Computed values

formula; space group; method; Voigt–Reuss–Hill shear modulus [GPa]; VRH-averaged elastic modulus E [GPa]; single-crystal elastic constant C11 [GPa]; single-crystal elastic constant C12 [GPa]; single-crystal elastic constant C13 [GPa]; single-crystal elastic constant C33 [GPa]
ZrCuGa5; P4/mmm, No. 123; PET-OMat-S (machine-learned potential); 31.01; 83.06; 124.1; 49.61; 73.48; 145.8